First-principles data

Calculations on a short-circuited Mo(111)/Hf<sub>0.5</sub>Zr<sub>0.5</sub>O<sub>2</sub>(001)/Mo(111) capacitor with a polar Pca2_1 film (sharp-interface monodomain model, 8 cation planes, ordered alloy supercell, Mo (bcc, Im-3m) strained to the film's in-plane cell, cubic fluorite reference for P) with PBEsol on r²SCAN+rVV10 geometries (remark: the same calculation in HSE06 missed its lab check; the electrode is strained by up to 6.3%; an electrode reconstructed) yield a Φ<sub>n</sub> (P pointing away from the interface) of 1.18 eV, an electron barrier Φ<sub>e</sub> at the interface with positive bound polarization charge of 1.89 eV, a hole barrier height for polarization directed away from the interface of 2.87 eV and a p-type SBH (polarization into the interface) of 2.16 eV.
Calculations on a shorted capacitor of polar (Pca21) Hf0.5Zr0.5O2 (001) between W(110) electrodes (8 cation planes thick, ordered alloy, bcc W strained to fit the film, abrupt single-domain model, polarization counted from cubic fluorite, with 1/2 O removed and 1/2 F added for each outermost cation at its top interface, polarized toward the top interface) with r²SCAN+rVV10 (remark: the same calculation in HSE06 missed its lab check) yield a Φ<sub>n</sub> (P pointing away from the interface) of 1.65 eV, an electron barrier Φ<sub>e</sub> at the interface with positive bound polarization charge of 1.77 eV, a hole barrier height for polarization directed away from the interface of 2.97 eV and a p-type SBH (polarization into the interface) of 2.85 eV.